First-principles data

Crystal & Space group & Case & Functional & Result \\
\hline
HgSi$_{2}$O$_{5}$ & P2$_{1}$/c & - & r²SCANh & cell volume per atom 14.6 A^3/atom \\
BaZn2As2 & P-3m1 & temperature: 600, bands: hse06, carriers: electrons, doping: 19 & AMSET without the carriers' screening of phonons (r²SCAN's bands fitted to HSE06's, with spin-orbit coupling) & μ$_{n}$ at 600 K from AMSET 106 cm² V⁻¹ s⁻¹; AMSET electron mobility along the second-best axis at 600 K 158 cm² V⁻¹ s⁻¹; relative contribution of polar optical phonons to electron scattering in the pure crystal at 600 K 91 %; intrinsic electron–polar-phonon scattering rate at 600 K 73.2 per ps; electron mobility at n = 10¹⁹ cm⁻³ and 600 K (AMSET) 80 cm² V⁻¹ s⁻¹; AMSET n-type conductivity at 600 K for n = 10¹⁹ cm⁻³ 128 S/cm \\